Computed values

Q: What does r2SCAN give for an O atom (bonded to 1 In, 2 Ga and 1 Zn; 3.84 Å from the defect) at an O vacancy (charge +2; the missing O was bonded to 1 In, 1 Ga and 1 Zn; nearest metals In at 2.1 Å, Ga at 2.3 Å, Zn at 2.4 Å, In at 3.0 Å and In at 3.4 Å) in InGaZnO4 with an amorphous structure (remark: such values missed their lab check; a learned potential made the glass)?
A: The ¹⁷O quadrupolar coupling constant C_Q is -2.51 MHz and the quadrupolar asymmetry parameter η_Q is 0.46.

Q: What does r2SCAN give for the N_O defect in a-In-Zn-O (In/Zn = 1/5) (at an O site originally bonded to Zn at 1.98 Å, Zn at 2.01 Å, In at 2.16 Å, In at 2.23 Å) (remark: a learned potential made the glass; not checked against measurements, and a related check on crystals missed; a single hole may be bound too weakly; one site in one model)?
A: The U_eff is 0.37 eV.

Q: What does r2SCAN+rVV10 give for wurtzite Al0.67Sc0.33N with B on 16.7% of the cation sites ((0001) film at -1% biaxial strain, one quasi-random Al24Sc16B8N48 cell)?
A: The mean in-plane Born effective charge of Al (plane normal to c) is 2.64 e, the Z*_33(Al), mean, with axis 3 along c is 2.78 e, the mean in-plane Born effective charge of Sc (plane normal to c) is 3.19 e, the Z*_33(Sc), mean, with axis 3 along c is 3.36 e, the mean in-plane Born effective charge of B (plane normal to c) is 2.50 e and the Z*_33(B), mean, with axis 3 along c is 2.18 e.

Task: estimate the scalar-relativistic MP2 result for a homonuclear pair of neutral germanium atoms in isolation (lowest electronic state found, head-on collision, by centre-of-mass energy) (remark: not checked against measurements).
Answer: minimum internuclear distance at a collision energy of 1 eV 1.711 Å, minimum internuclear distance at a collision energy of 3 eV 1.629 Å, minimum internuclear distance at a collision energy of 10 eV 1.463 Å, minimum internuclear distance at a collision energy of 30 eV 1.252 Å, minimum internuclear distance at a collision energy of 100 eV 1.003 Å and minimum internuclear distance at a collision energy of 300 eV 0.798 Å

Q: What does r2SCAN give for an interstitial O2 molecule in amorphous In-Zn oxide (In:Zn = 1:1) (at a site beside a void where it rests at charge 0 as a triplet O2 molecule, with O bonded to no metal, and O bonded to no metal, Fermi level at the conduction band minimum, against O2 gas) (remark: a learned potential made the glass; not checked against measurements, and a related check on crystals missed; without dispersion; one site in one model; in a larger cell the conduction band may take its electrons)?
A: The E^f (q = -2) is 0.33 eV.

Task: estimate the r2SCAN ΔSCF on r2SCAN+rVV10 geometries result for a Hf atom (in Cl3Hf; bonded to 3 Cl, and to 3 Rh of the surface) of the adsorbed product of the step HfCl4 → HfCl3* + Cl* on bare Rh(111) surface (coverage 1.01 per nm²) (remark: not checked against measurements; the product may have lower forms; less sure for a transition metal in a compound).
Answer: Hf 4f7/2 binding energy shift relative to Hf bonded to 4 Cl in gas-phase HfCl4, with the work function of the adsorbate-free surface added -3.55 eV, initial-state component of the Hf 4f7/2 XPS chemical shift with respect to Hf coordinated by 4 Cl in gaseous HfCl4, after addition of the adsorbate-free substrate's work function -0.68 eV and screening contribution to the Hf 4f7/2 binding energy shift with respect to Hf bound to 4 Cl in gaseous HfCl4, with the work function of the adsorbate-free surface added -2.87 eV

Q: What does r2SCAN give for F on O's site in amorphous In-Ga-Zn oxide (In:Ga:Zn = 2:1:3) (at an O site originally bonded to In at 2.10 Å, In at 2.10 Å, Zn at 2.17 Å, In at 2.26 Å) (remark: a learned potential made the glass; not checked against measurements; one site in one model)?
A: The O vacancy filling energy relative to ½F2 (q = 0 empty, q = +1 filled, E_F at the CBM, negative if exothermic) is -5.43 eV and the O vacancy filling energy relative to ½F2 (q = +2 empty, q = +1 filled, E_F at the CBM, negative if exothermic) is -4.22 eV.

Task: estimate the PBEsol + Landauer transport result for F at the Σ5 (210)[001] symmetric tilt grain boundary in fcc Ir (substituting for Ir, 6.05 solute atoms per nm²) (remark: the same calculation in r2SCAN missed its lab check on pure metals' clean boundaries; the solute changed the boundary's structure).
Answer: impurity-induced excess boundary resistance (resistance × area) 0.305 fΩ m², RA product 0.755 fΩ m², electron reflection coefficient R (mean) 60.9 % and Landauer–Büttiker conductance per unit area 0.8067 ×10¹⁵ S/m²

Task: estimate the r2SCAN result for an In atom (neighbours O at 2.04, 2.08, 2.10, 2.11 and 2.25 Å; nearest metal Zn at 3.11 Å; 5.04 Å from the defect) at an O vacancy (charge +1; the missing O was bonded to 1 In, 1 Ga and 1 Zn; nearest metals Ga at 1.9 Å, Zn at 2.4 Å, In at 2.5 Å, Zn at 2.9 Å and In at 3.5 Å) in amorphous InGaZnO_x (In/Ga/Zn molar ratio 4/2/3) (remark: a learned potential made the glass; it may ionize in a larger cell; this form is never the stable one in HSE06).
Answer: s contribution to the local spin moment in the PAW sphere 0.004 electrons, p spin population ρ_p inside the atom's PAW sphere 0.002 electrons and d-orbital spin population in the atom's PAW sphere 0.001 electrons

Task: estimate the LDA result for anatase TiO2 with 1 Ti replaced by Si in a supercell of 8 formula units ((101) film at -2% biaxial strain, space group Cm) (remark: not checked against measurements).
Answer: elastic strain energy relative to the stress-free state 21.8 meV per formula unit and average in-plane normal stress (positive in tension) -5.3 GPa

Task: estimate the r2SCAN result for an In atom (bonded to 6 O at 2.10 to 2.27 Å) in In2O3 with an amorphous structure (defect-free, quenched sample 1) (remark: such values missed their lab check, which had only other elements; a learned potential made the glass).
Answer: ¹¹⁵In quadrupolar coupling constant C_Q -78 MHz and quadrupolar asymmetry parameter η_Q 0.30

Q: What does r2SCAN give for a B_{i} center in baddeleyite-type HfO2 (charge +3, C1 symmetry, local vibrational mode: the 3rd highest of 3, mostly of atoms other than the defect's B) (remark: the structure may be metastable in r2SCAN; may lie within the host's longitudinal optical band)?
A: The fractional contribution to the kinetic energy of the mode from one oxygen atom located 1.49 Å from the defect boron is 0.41, the fractional contribution to the kinetic energy of the mode from one oxygen atom located 1.52 Å from the defect boron is 0.19, the fractional contribution to the kinetic energy of the mode from one oxygen atom located 1.43 Å from the defect boron is 0.16, the fractional contribution to the kinetic energy of the mode from one oxygen atom located 1.46 Å from the defect boron is 0.12 and the mode kinetic energy fraction on the defect B is 0.06.

Q: What does scalar-relativistic PBE0 give for the Rh + Bi system (two neutral atoms in free space) (lowest electronic state found, head-on collision, by centre-of-mass energy) (remark: not checked against measurements)?
A: The minimum internuclear distance at a collision energy of 300 eV is 1.013 Å, the minimum internuclear distance at a collision energy of 1000 eV is 0.758 Å and the minimum internuclear distance at a collision energy of 3000 eV is 0.557 Å.

Q: What does LAK on r2SCAN geometries give for an O atom (bonded to 1 In, 1 Ga and 2 Zn; to 1 In, 1 Ga and 1 Zn without the defect; 2.76 Å from the defect) at interstitial H (charge -1; as H on metal; nearest metals Zn at 1.7 Å, In at 2.0 Å, Zn at 2.4 Å, Zn at 3.1 Å and Ga at 3.3 Å) in amorphous In-Ga-Zn oxide (In:Ga:Zn = 1:1:4) (remark: such values missed their lab check; a learned potential made the glass; usually not the lowest form at this charge)?
A: The ¹⁷O quadrupolar coupling constant C_Q is 3.94 MHz.

Q: What does PBEsol on HSE06 geometries give for Mg on Al's site next to interstitial H in alpha-Al2O3 (R-3c) (charge +1, spin 1/2, about C1 symmetry, nucleus: Al with 6 O at 1.83 to 1.99 Å, 1.88 Å from the atom with the most spin) (remark: this charge is never the stable one)?
A: The aluminum-27 nuclear quadrupole coupling eQV_zz/h is -2.36 MHz and the net unpaired spin inside the atomic Voronoi polyhedron is -0.005 electrons.

Q: What does transition-state theory on optB88-vdW//r2SCAN+rVV10 give for the reaction O-H* + Si2Cl6 → O-Si(SiCl3)Cl2* + HCl on amorphous SiO2 with 4.1 OH/nm² (1.45 nm² cell, gas at 10 Pa) (remark: r2SCAN+rVV10 missed its lab check on sticking probabilities; one patch of a glass that a learned potential made; the saddle may be that of another motion; the slab has a lower form)?
A: The log10(r_net / s⁻¹) per site at 150 °C, competing reactions neglected is -0.9, the log10(r_net / s⁻¹) per site at 250 °C, competing reactions neglected is -1.0, the log10(r_net / s⁻¹) per site at 350 °C, competing reactions neglected is -1.1 and the log10(r_net / s⁻¹) per site at 450 °C, competing reactions neglected is -1.2.